Within r2SCAN+rVV10, AuIn2SnP3 (P3m1) is found to have an E_form of -0.17 eV per atom.